Computed values

bare Rh(111), ordered monolayer of the phosphonic acid C12H11O3P (R-PO(OH)2 → RPO3H* + ½ H2, R = biphenyl-4-yl), 3.22 molecules per nm², 1 per cell | optB88-vdW on rev-vdW-DF2 geometries (remark: not checked against measurements; noisy by about 0.05 eV) | WF of the uncoated surface 5.46 eV
Al(111) (clean surface), ordered monolayer of the sulfonic acid C6H6O3S (R-SO3H → RSO3* + ½ H2, R = phenyl), 3.63 molecules per nm², 1 per cell | rev-vdW-DF2 (remark: not checked against measurements) | WF of the uncoated surface 4.25 eV
bare Pt(111), ordered monolayer of the carboxylic acid C11H5F17O2 (R-COOH → RCOO* + ½ H2, R = 1H,1H,2H,2H-perfluorodecyl), 2.5 molecules per nm², 1 per cell | optB88-vdW on rev-vdW-DF2 geometries (remark: not checked against measurements; noisy by about 0.05 eV) | WF of the uncoated surface 6.00 eV
bare Ta(110), ordered monolayer of the thiol C18H38S (R-SH → RS* + ½ H2, R = octadecyl), 5.21 molecules per nm², 2 per cell | optB88-vdW on rev-vdW-DF2 geometries (remark: not checked against measurements; noisy by about 0.05 eV) | WF of the uncoated surface 4.99 eV
Ag(111) (clean surface), ordered monolayer of the phosphonic acid C6H6F9O3P (R-PO(OH)2 → RPO3H* + ½ H2, R = 1H,1H,2H,2H-perfluorohexyl), 3.47 molecules per nm², 1 per cell | optB88-vdW on rev-vdW-DF2 geometries (remark: not checked against measurements; noisy by about 0.05 eV) | WF of the uncoated surface 4.82 eV
Cu(110) (clean surface), ordered monolayer of the carboxylic acid C7H6O2 (R-COOH → RCOO* + ½ H2, R = phenyl), 3.19 molecules per nm², 2 per cell | BEEF-vdW on rev-vdW-DF2 geometries (remark: not checked against measurements) | WF of the uncoated surface 4.66 eV
Ir(111) (clean surface), ordered monolayer of the amine C6H7N (R-NH2 → RNH2*, R = phenyl), 4.49 molecules per nm², 2 per cell | rev-vdW-DF2 (remark: not checked against measurements) | WF of the uncoated surface 5.79 eV
bare (110) surface of RuO2, ordered monolayer of the phosphonic acid C18H39O3P (R-PO(OH)2 → RPO3H* + H*, R = octadecyl, H* on a surface anion), 3.4 molecules per nm², 2 per cell | BEEF-vdW on rev-vdW-DF2 geometries (remark: not checked against measurements; r2SCAN+rVV10's magnetism here may be an artefact) | WF of the uncoated surface 5.79 eV
bare θ-TaN(0001), ending in Ta, ordered monolayer of the carboxylic acid C5H10O2 (R-COOH → RCOO* + ½ H2, R = butyl), 3.84 molecules per nm², 2 per cell | r2SCAN+rVV10 on rev-vdW-DF2 geometries (remark: not checked against measurements) | WF of the uncoated surface 5.24 eV
bare RuAl(110), ordered monolayer of the sulfonic acid C8H18O3S (R-SO3H → RSO3* + ½ H2, R = octyl), 3.99 molecules per nm², 1 per cell | optB88-vdW on rev-vdW-DF2 geometries (remark: not checked against measurements; r2SCAN+rVV10's magnetism here may be an artefact; noisy by about 0.05 eV) | WF of the uncoated surface 4.92 eV
bare CoSi2(111), ending in a Si-Co-Si trilayer, ordered monolayer of the amine C8H19N (R-NH2 → RNH2*, R = octyl), 4.1 molecules per nm², 2 per cell | BEEF-vdW on rev-vdW-DF2 geometries (remark: not checked against measurements) | WF of the uncoated surface 5.37 eV
clean tetragonal W2N(001) with the β-Mo2N structure, ordered monolayer of the thiol C10H5F17S (R-SH → RS* + ½ H2, R = 1H,1H,2H,2H-perfluorodecyl), 2.73 molecules per nm², 1 per cell | BEEF-vdW on rev-vdW-DF2 geometries (remark: not checked against measurements) | WF of the uncoated surface 4.18 eV